Calculated properties

compound & space group & case & theory & remark & result \\
\hline
A15 Ti₃Pd & - & - & PBEsol & - & average DOS within approximately ±0.2 eV of the Fermi level 1.331 states/eV per atom; Voigt–Reuss–Hill shear modulus 49.49 GPa; E_VRH 133.8 GPa; elastic constant C11 237.0 GPa; elastic constant C12 107.6 GPa; elastic constant C44 41.33 GPa \\
MnIrCoGe & No. 216 & under 9 GPa & PBEsol+DMFT & - & maximum PM-phase persistent d-shell moment 3.513 μ_B; largest instantaneous d-shell magnetic moment 3.676 μ_B \\
Ca₃PbS₄ & No. 123 & under 4 GPa & HSE06 & - & calculated min. direct gap 1.600 eV \\
Ba₃Fe₂PbO₉ & No. 164 & - & vdW-DF2 & not the ground state; doubtful: it includes the strain energy of another functional's geometry & ΔEf -2.22 eV atom⁻¹ \\
TiTa₂Cr & No. 123 & - & r²SCAN & - & volumetric mass density 11.90 g/cm3; average nearest-neighbor distance ⟨dNN⟩ 2.711 Å; unit cell dimension a 3.109 Å; c lattice constant 6.665 Å; ⟨d⟩ from the Ta site to its 13 NNs 2.887 Å \\
RbCsAg₃AuSb₂ & No. 8 & - & PBEsol & - & calculated min. direct gap 0.705 eV \\
Sr₃Ga₂SnGe & No. 44 & - & PBEsol & - & lowest ω_opt(Γ) (< 0 if imaginary) 52.47 cm-1 \\
HfSiGe₂O₈ & No. 65 & - & r²SCAN & - & calculated bandgap 3.08 eV \\
ScTiZr₆Cu₄ & No. 107 & -1.2% (001) biaxial strain & BEEF-vdW & - & average DOS within approximately ±0.4 eV of the Fermi level 0.757 states/eV per atom \\
TaWV2S8 & Pmm2 & +2.4% biaxial strain in the (010) plane & HSE06+D3(BJ) & - & calculated bandgap 0.00 eV \\
brownmillerite Sr₂In₂O₅ & No. 46 & uniaxial strain ε = +0.8% along [100] & DSH & - & calculated bandgap 3.57 eV \\
KMg₄Sb₃ & No. 166 & +3% (0001) biaxial strain & optB88-vdW & - & lowest ω_opt(Γ) (< 0 if imaginary) 48.43 cm-1 \\
Al₂B₂As₃P & No. 6 & - & r²SCAN+D3(BJ)+SOC & - & atomic volume 17.1 Å³ per atom \\
AgSeO₃ & No. 11 & +3% (001) biaxial strain & MACE-MPA-0 (machine-learned potential) & - & atomic volume 14.2 Å³ per atom \\
ScRu₂P₂ & No. 139 & - & HSE06 & - & elastic constant C33 357.0 GPa; elastic constant C44 89.45 GPa; ν_VRH 0.273; longitudinal sound velocity vl (polycrystalline) 7.141 km s⁻¹; transverse wave speed cT in a polycrystalline solid 3.994 km s⁻¹; Debye temperature from elastic wave velocities 542.8 K \\
HfVGe4 & C2/m & - & PBEsol & - & average DOS within approximately ±0.2 eV of the Fermi level 0.512 states/eV per atom; Voigt–Reuss–Hill shear modulus 87.30 GPa; E_VRH 213.8 GPa; ν_VRH 0.225; longitudinal sound velocity vl (polycrystalline) 5.221 km s⁻¹; transverse wave speed cT in a polycrystalline solid 3.112 km s⁻¹ \\
Ba₂SrMgZn₂Se₆ & No. 12 & - & HSE06 & - & electron band mass 0.41 m_0 \\
Au₃Cu₅ & No. 65 & +2.4% biaxial strain in (001), no Poisson relaxation & EAM (force field) & without LO-TO splitting & highest optical phonon frequency at Γ 198 cm-1 \\
NaBiS2 & R3m & - & r²SCAN & - & harmonic average of the effective mass of holes over crystal directions 0.912 m_0 \\
NaLi₃O₂ & No. 115 & - & PBEsol & doubtful: the cell is unstable against strain in DFT & elastic constant C11 116.3 GPa; elastic constant C12 72.57 GPa; elastic constant C13 23.57 GPa; elastic constant C33 166.3 GPa; elastic constant C44 -45.10 GPa \\
BaLaCoSe₄ & No. 107 & - & PBEsol & - & lowest ω_opt(Γ) (< 0 if imaginary) 46.91 cm-1 \\
GaAlSb₂ & No. 11 & - & LDA & - & atomic volume 28.6 Å³ per atom \\
CsCaCO3F & P-6m2 & - & PBEsol & doubtful & harmonic average of the effective mass of holes over crystal directions 1.615 m_0 \\
Cd2N2Se3S3 & P1 & - & HSE06+D3(BJ) & - & average DOS within approximately ±0.4 eV of the Fermi level 0.133 states/eV per atom; ΔE_mix vs. R3̄ CdNSe₃ and R3̄ CdNS₃ -2.210 meV/atom \\